Computed values

Calculations on the neutral Al<sub>i</sub> defect in ordered In<sub>1.5</sub>Al<sub>0.5</sub>O<sub>3</sub> (#146) (40-atom cell) with PBEsol yield a calculated widest DOS gap near the Fermi level E<sub>F</sub> of 1.220 eV and a calculated gap between the highest occupied and lowest unoccupied levels of 0.000 eV.
With rev-vdW-DF2, we obtain for the neutral Ge<sub>Te</sub> defect (site 4 of 4) in hexagonal GST-147 (#164) (36-atom cell, from the pure elements) an E<sub>form</sub> of 1.5 eV.
Calculations on In<sub>2</sub>AlAsSb<sub>2</sub> (#44) (under -4.5% of biaxial strain in the (001) plane ({001} on the underlying tetragonal axes)) with PBE yield a cell length a of 4.270 Å, a lattice constant b of 4.308 Å and a unit-cell parameter c of 19.83 Å.
With r²SCAN, we obtain for the Ga<sub>Si</sub> defect (site 3 of 4) in ordered Sn<sub>0.125</sub>Si<sub>0.875</sub> (#115) (3.57% Ga) a cell length a of 3.933 Å, a unit-cell parameter c of 11.27 Å, an avg. dopant–NN distance (4 neighbors) of 2.402 Å and an atomic volume change ΔΩ/Ω<sub>0</sub> of 0.401 %.
Calculations on C substituting for N (site 2 of 4) in Ga5AlN6 (R3) (1 in 24) with SevenNet-l3i5 (machine-learned potential) yield an energy of substitution of 2.7 eV.
With LDA, we obtain for Pb substituting for Al in Ti3AlC (Pm-3m) (25% Pb) a DOS within ~0.4 eV of E<sub>F</sub> of 0.813 states/eV per atom.
Calculations on GaAl<sub>2</sub>AsSb<sub>2</sub> (#156) with PBE (remark: doubtful: the gap is so narrow that the bands may be crossed or inverted) yield a calculated minimum direct energy gap of 0.062 eV.
With r²SCAN, we obtain for the (111) surface of Rh (Fm-3m) (6.6 Å film) a surface energy γ of 2.2 J/m^2.
Calculations on the neutral V<sub>Se</sub> defect in a sheet of TaSe<sub>2</sub> (tantalum diselenide) (36-atom cell) with PBE (remark: doubtful) yield a WF of 4.8 eV.
Calculations on the (11-20) surface of HgZnSe2 (R3m) (6.2 Å film) with r²SCAN yield a nearest-neighbor distance averaged over all atoms of 2.465 Å, a z<sub>max</sub> − z<sub>min</sub> of the slab's atomic positions of 4.736 Å and a shortest nearest-neighbor distance of 2.400 Å.
With PET-OMAD-S (machine-learned potential), we obtain for In<sub>8</sub>P<sub>3</sub>As<sub>2</sub>Sb<sub>3</sub> (#6) a ΔH<sub>f</sub> of -0.1 eV atom⁻¹.
Calculations on a two-dimensional structure of CaFCl (#156) (1 layer) with GLLB-SC yield a CBM effective mass of 0.84 m₀.